Computed values

[r2SCAN+D3(BJ)-ATM] trigonal Hf₄ZrSe₆Te₄ (No. 156), neutral selenium self-interstitial (Seᵢ), 45-atom cell, from the pure elements (remark: doubtful: it includes the strain energy of another functional's geometry): E_f = 1.50 eV
[WC] tetragonal SrRhGa₃ (No. 107), (100) slab, 10.8 Å film (remark: doubtful: it includes the strain energy of another functional's geometry): surface energy = 1.01 J/m²
[MACE-MPA-0 (machine-learned potential)] CaAuCuGe2 (I-4m2), neutral Au vacancy, 25-atom cell, from the pure elements: E_f = 0.53 eV
[PBEsol] CaMgAl (P-62m), (10-10) surface, 20.3 Å film (remark: doubtful): density of states within about 0.2 eV of the Fermi energy = 0.626 states/eV per atom